Calculated properties

Compound & Symmetry & Case & Functional & Remark & Result \\
\hline
CaSn(BO3)2 & R-3 & - & HSE06 hybrid DFT & - & E$_f$ -2.50 eV per atom \\
L12 Pt$_3$Mn (111) & - & - & r2SCAN meta-GGA & on (111), C next to Mn, H to Pt & r²SCAN co-adsorption energy of adjacent CH$_4$ fragments 0.68 eV \\
Pt$_{13}$B$_2$ & P$\bar{1}$ & He$_{\mathrm{i}}$ defect & r2SCAN meta-GGA & - & E$_{bind}$ (single He interstitial) -3.10 eV; relaxation volume of one He interstitial 8.0 Å^3; change in total magnetic moment of the cell on adding one He atom 0.00 μ_B \\
Bi$_2$Pd$_3$Sr (20$\bar{1}$) & C2/m & - & the study of adsorption in HSE06 (starting from r2SCAN's structures) & - & HSE06 ΔE$_{ads}$(S) -1.28 eV \\
tetragonal perovskite cesium lead iodide dibromide & P4/mbm & - & r2SCAN+rVV10 & - & net magnetic moment μ 0.00 μ_B/atom \\
CdMg$_2$S$_3$ (010) & Fdd2 & atoms: as cut & r2SCAN+rVV10 & - & semi-local DFT ionization potential (IP) 5.65 eV; semi-local DFT electron affinity (EA) 2.58 eV \\
ZrSi$_2$O$_6$ & C2/c & - & r2SCAN meta-GGA & - & density 3.38 g/cm3; signed distance to the hull of all other phases (positive above) 84 meV per atom; cohesive energy 6.77 eV per atom \\
Be$_2$ZnSe$_3$ & Cc & - & r2SCAN+rVV10 & - & volume per atom 18.7 Å³/atom \\
Ag$_2$GeTeO$_6$ & R3 & - & r2SCAN meta-GGA & - & density 6.60 g/cm3; signed distance to the hull of all other phases (positive above) -7 meV per atom; cohesive energy 3.92 eV per atom \\
In$_2$PbK$_2$O$_6$ & C2/m & - & HSE06 with spin-orbit coupling & - & calculated electronic band gap 3.13 eV \\
WC-type hafnium monosulfide (10$\bar{1}$1) & - & - & r2SCAN+rVV10 & - & surface energy 2.03 J m⁻² \\
brownmillerite In$_2$Sr$_2$O$_5$ (211) & - & - & r2SCAN+rVV10 & - & surface energy 1.37 J m⁻² \\
brizziite (sodium antimonate) & - & - & HSE06 hybrid DFT & - & net magnetic moment μ 0.00 μ_B/atom \\
Al$_2$Ag$_4$Ca & I4/mmm & - & r2SCAN meta-GGA & - & E$_f$ -0.22 eV per atom \\
Ir$_3$Co & I4/mmm & Pb at infinite dilution & r2SCAN meta-GGA & - & enthalpy of solution of Pb 2.19 eV; enthalpy of solution of Pb at saturation 2.19 eV; misfit volume of Pb 7.8 Å^3 \\
In$_5$PdLa & P4/mmm & - & r2SCAN meta-GGA & - & E$_f$ -0.56 eV per atom \\